formula  symmetry  case  functional  remark  result
Ga4Te3S  P6_3mc  -  r2SCAN+rVV10  -  modulus of rigidity 17 GPa; tensile modulus 43 GPa
Ta2ThO7  C2/m  gap: G0W0, wavelength: 589, thickness: 500  an independent-particle absorption spectrum (r2SCAN, shifted to G0W0's gap)  -  calculated energy of the absorption threshold above the fundamental gap 0.66 eV; real refractive index (589 nm) 2.16; birefringence at 589 nm 0.103
Au2ZnO4  I4_1/amd  -  r2SCAN+U  -  heat of formation -0.6 eV atom⁻¹
CuHf  Cmcm  -  r²SCAN  -  bandwidth of hyperbolic dispersion 0.00 eV; C*ab 10; L* value 79; a* (CIE 1976 L*a*b*) -1; CIELAB b* 10; minimum plasma energy over polarizations 3.58 eV
ZnAg2SiO4  Pc  -  strained cells' levels (r2SCAN, without spin-orbit coupling)  -  DP constant for holes 3.2 eV
RhCaBa2  Immm  -  r2SCAN+rVV10  -  density ρ 4.16 g cm⁻³; E_hull (compound itself excluded from the hull) 25 meV/atom; atomisation energy per atom 3.33 eV atom⁻¹; electronic density of states at the Fermi level N(EF) 0.67 per eV per atom
YKO2  R-3m  -  r²SCAN  -  volume per atom 16 Å3/atom
AlScN2  Pna2_1  -  HSE  -  heat of formation -1.6 eV atom⁻¹
AlZnAsSe  Pmm2  -  HSE  -  net spin moment 0.0 μB/atom
La6CoSn2  Amm2  -  r²SCAN  -  net spin moment 0.0 μB/atom
AlPt2Pa  Fm-3m  (311)-oriented surface  r²SCAN  perhaps lowered by a distortion  surface formation energy 1.1 J/m^2
ScAsTe  Pnma  (101) surface  r2SCAN+D4  -  valence band maximum below the vacuum level 4.4 eV